ZnCu$_{6}$Si [P$\bar{6}$m2, hexagonal] | PBEsol | electron-phonon resistivity at 300 K: 6.5 uOhm cm
Ti$_{3}$AuAl$_{2}$ [P4/mmm, tetragonal] | PBEsol | electron-phonon resistivity at 300 K: 27.0 uOhm cm
LaLuS2 [R3m] | PBEsol | electron-phonon resistivity at 300 K: 24.8 uOhm cm
PtV$_{2}$Si$_{2}$ [P4/mbm, tetragonal] | PBEsol | electron-phonon resistivity at 300 K: 58.3 uOhm cm
CaMgZn$_{2}$Al$_{2}$ [P$\bar{3}$m1, trigonal] | PBEsol | electron-phonon resistivity at 300 K: 17.7 uOhm cm
ThCr2Si2-type LaCo$_{2}$Si$_{2}$ [I4/mmm, tetragonal] | r²SCAN | electron-phonon resistivity at 300 K: 18.9 uOhm cm
Ca$_{3}$MgN [Pm$\bar{3}$m, cubic] | r²SCAN | electron-phonon resistivity at 300 K: 17.3 uOhm cm
Y$_{4}$Sc [I4/m, tetragonal] | r²SCAN | electron-phonon resistivity at 300 K: 89.8 uOhm cm
MoN [P63/mmc], +1.5% uniaxial strain along [0001] | r²SCAN | electron-phonon resistivity at 300 K: 18.9 uOhm cm
Ba2AuSb [P4/mmm] | r²SCAN | electron-phonon resistivity at 300 K: 79.7 uOhm cm
SrZn$_{2}$ [Cmmm, orthorhombic] | r²SCAN (remark: doubtful: the cell's symmetry or starting geometry may have kept it from a lower structure) | electron-phonon resistivity at 300 K: 18.0 uOhm cm
SrPtZn$_{2}$Si [I4mm, tetragonal] | PBEsol | electron-phonon resistivity at 300 K: 17.0 uOhm cm
Sc2PtPd [Fm-3m] | r²SCAN | electron-phonon resistivity at 300 K: 14.0 uOhm cm
Hf$_{3}$TiC$_{2}$N$_{2}$ [P$\bar{6}$m2, hexagonal] | PBEsol | electron-phonon resistivity at 300 K: 34.2 uOhm cm
TiHf$_{2}$B$_{6}$ [P6/mmm, hexagonal], on the lattice of ScHf2B6 | PBEsol | electron-phonon resistivity at 300 K: 6.7 uOhm cm
Y$_{2}$Zr$_{2}$GeSi [P4mm, tetragonal] | r²SCAN | electron-phonon resistivity at 300 K: 66.7 uOhm cm